When the point defect V_Rh⁰ (13-fold site) in Rh3Al (P4/mbm, #127) (32-atom supercell, Al-rich conditions) is calculated with MACE-MPA-0 (machine-learned potential), the ΔEf is 1.00 eV.
We ran PET-OMat-S (machine-learned potential) on the point defect V_Ti⁰ (11-fold site) in Ti6AuAs2 (P31m, #157) (relative to the pure elements, supercell of 27 atoms) (remark: doubtful: a label or description may not fit the structure that was computed) and found that its ΔEf is 0.78 eV.
We ran SevenNet-l3i5 (machine-learned potential) on a neutral Ge vacancy (site 1 of 2) in Ge2Si5C5Sn2 (R3m) (42-atom cell, from the pure elements) and found that its ΔEf is 0.26 eV.
When the point defect V_Al⁰ (next to 2 N) in Ga4Al4N5As3 (Cm, #8) (relative to the pure elements, supercell of 32 atoms) is calculated with hybrid DFT (HSE06) (remark: doubtful: it includes the strain energy of another functional's geometry), the ΔEf is 3.08 eV.
When the point defect Ca_Pd⁰ (site 2 of 3) in Ca2Pd4CuAs3 (P-4m2, #115) (relative to the pure elements, supercell of 30 atoms) is calculated with BEEF-vdW (remark: doubtful: it includes the strain energy of another functional's geometry), the ΔEf is -0.15 eV.
We ran DFT (r2SCAN) on the point defect S_i⁰ in ordered PbS0.25Se0.75 (Pmm2, #25) (relative to the pure elements, supercell of 32 atoms) (remark: doubtful: it includes the strain energy of another functional's geometry) and found that its ΔEf is 1.46 eV.
We ran hybrid DFT (HSE06) on the point defect O_i⁰ in Zr5CSb3 (P6_3/mcm, #193) (relative to the pure elements, supercell of 36 atoms) (remark: doubtful: it includes the strain energy of another functional's geometry) and found that its ΔEf is -2.19 eV.
When the point defect Ge_Mg⁰ in MgLaRu2Ge2 (P4mm, #99) (relative to the pure elements, supercell of 24 atoms) is calculated with DFT (PBEsol), the ΔEf is 0.81 eV.
When the point defect K_i⁰ in anti-K2NiF4-type K4OBr2 (relative to the pure elements, supercell of 35 atoms) is calculated with DFT (r2SCAN), the ΔEf is 1.40 eV.
When a neutral In vacancy (site 1 of 2) in In2Ga5AlP8 (P3m1) (48-atom cell, from the pure elements) is calculated with PET-OMat-S (machine-learned potential), the ΔEf is 2.95 eV.
When the point defect B_i⁰ in Mg3Pt3In2 (P6_3/mcm, #193) (relative to the pure elements, supercell of 32 atoms) is calculated with DFT (r2SCAN), the ΔEf is 0.76 eV.
We ran hybrid DFT (HSE06) on the point defect V_Pd⁰ in ScPdGa5 (P4/mmm, #123) (relative to the pure elements, supercell of 28 atoms) (remark: doubtful: it includes the strain energy of another functional's geometry) and found that its ΔEf is 2.03 eV.
We ran DFT (PBEsol) on the point defect V_Cu⁰ in CoCu2Al4 (R-3m, #166) (relative to the pure elements, supercell of 28 atoms) and found that its ΔEf is 0.95 eV.
When the point defect V_F⁰ in AlSeO4F (P-1, #2) (relative to the pure elements, supercell of 28 atoms) is calculated with WC (remark: doubtful: it includes the strain energy of another functional's geometry), the ΔEf is 4.69 eV.
When the point defect S_Se⁰ (site 3 of 3) in HgZn5S3Se3 (Pm, #6) (relative to the pure elements, supercell of 24 atoms) is calculated with r2SCAN+SOC (remark: doubtful: it includes the strain energy of another functional's geometry), the ΔEf is -0.23 eV.
When the point defect B_i⁰ in SrNiGa3 (I4mm, #107) (relative to the pure elements, supercell of 25 atoms) is calculated with DFT (PBEsol), the ΔEf is 1.29 eV.